At the r2SCAN+U and HSE06 level, BaFe3(PO4)3 (space group Imma) shows a highest polar longitudinal frequency of 1172 cm-1.
At the r2SCAN+rVV10 and HSE06 level, Ni(N2H4)3(NO3)2 (space group P-3c1) shows a highest polar longitudinal frequency of 3452 cm-1.